Simulation summary

- the reaction CH3CH2CH3* → CH3CH2CH2* + H* on Sc/Si-terminated ScSi(010) (axes c < a < b): optB88-vdW//rev-vdW-DF2 (remark: the same calculation in rev-vdW-DF2 missed its lab check; the program warned about an electronic state) activation energy (Ea) relative to the adsorbed reactant state 1.21 eV, transition-state energy relative to the gas-phase reactant 0.64 eV